We ran DFT-r2SCAN on the barium magnesium fluoride BaMgF4 (Cmc2_1) (remark: without LO-TO splitting) and found that its highest optical phonon frequency at Γ is 515 1/cm.
We ran DFT-PBE on the chromium titanium telluride CrTi2Te4 (C2/m) and found that its average volume per atom is 24.2 Å3/atom.
When MgHf2Al3 (P63/mmc) is calculated with DFT-PBE, the average volume per atom is 18.2 Å3/atom.
When the zinc cobalt manganese oxide ZnCo2MnO4 (Pm) is calculated with LDA+U, the spin-spiral twist rate from the generalised Bloch theorem is 249 ° per nm.
We ran r2SCAN+rVV10 on the cesium selenide Cs2Se (P4_2/mnm) and found that its formation energy per atom is -1.15 eV/atom.
We ran DFT-PBE on ZnBaSbF (P4/nmm) and found that its formation energy per atom is -1.81 eV/atom.
We ran DFT-r2SCAN on the rubidium mercury palladium fluoride Rb2HgPdF6 (Fm-3m) and found that its average volume per atom is 17.3 Å3/atom.
When the potassium copper carbide K3CuC4 (Pbam) is calculated with DFT-r2SCAN, the average volume per atom is 23.8 Å3/atom.
We ran r2SCAN+rVV10 on ordered Rb0.5Li0.5SbO3 (P-31m) and found that its crystal density is 4.56 g/cm^3 and its cohesive energy is 4.36 eV/atom.
When the lithium chromium titanium oxide Li3Cr3TiO8 (R-3m) is calculated with DFT-r2SCAN, the crystal density is 4.13 g/cm^3, the formation energy ΔE_cp relative to the most competing phases is 43 meV per atom and the cohesive energy is 5.41 eV/atom.
When Ti2NbSn (P42/mmc) is calculated with DFT-PBE, the average volume per atom is 18.3 Å3/atom.
We ran DFT-PBE on fergusonite NbYO4 (C2/c) and found that its formation energy per atom is -3.17 eV/atom.
When CoSrTeO6 (P312) is calculated with DFT-r2SCAN, the average volume per atom is 13.2 Å3/atom.
We ran DFT-HSE06 on CuBaB2O5 (C2) and found that its calculated smallest valence-to-conduction band separation at the same k-point is 4.27 eV.
We ran r2SCANh on ordered In0.5Al0.5P (Pmc2_1) and found that its average volume per atom is 22.8 Å3/atom.
When ScGa3P4 (P-43m) is calculated with DFT-HSE06, the magnetic moment is 0.00 μB/atom.
When NbSe2Br2 (P-1) is calculated with r2SCAN+D4, the formation energy per atom is -0.91 eV/atom.
We ran r2SCAN+U on YMn2PdO6 (Cmmm) and found that its crystal density is 5.88 g/cm^3 and its electronic DOS g(E_F) is 0.25 per eV per atom.
When SrBa2TeO6 (Fm-3m) is calculated with DFT-HSE06, the formation energy per atom is -2.36 eV/atom.
We ran DFT-r2SCAN on intermetallic Ti3Bi (Cmcm) and found that its magnetic moment is 0.00 μB/atom.
When the thulium nickel boride TmNi4B4 (P4_2/nmc) is calculated with DFT-PBE, the formation energy per atom is -0.45 eV/atom.
We ran DFT-HSE06 on the thallium platinum selenide Tl2PtSe2 (Pbam) and found that its calculated energy band gap is 0.32 eV.
When the vanadium platinum boride V2PtB2 (Cmmm) is calculated with DFT-r2SCAN, the bulk elastic modulus is 261 GPa.
When HgTl2SiPo4 (I-42m) is calculated with r2SCAN+rVV10, the shear modulus is 11 GPa and the Young's modulus is 30 GPa.